Computed values

- As on Ga's site with added H near the interface of Al2O3 on cation-terminated In0.5Ga0.5As(001), 0.6 Å from interface 1 into the In0.5Ga0.5As, whose upper (001) face is cation-terminated and abuts Al2O3: HSE (remark: one site in one model; the passivant doesn't stay bonded at the defect) total spin magnetic moment (q = +1) 0.00 μB
- P on C's site with added H near the interface of SiO2 on the polar faces of 4H-SiC, 3.8 Å into the 4H-SiC from interface 1, the Si face, (0001), of 4H-SiC against SiO2: HSE (remark: one site in one model) total spin magnetic moment (q = +1) 1 μB, largest Hirshfeld atomic magnetic moment, on H, in charge state +1 0.20 μB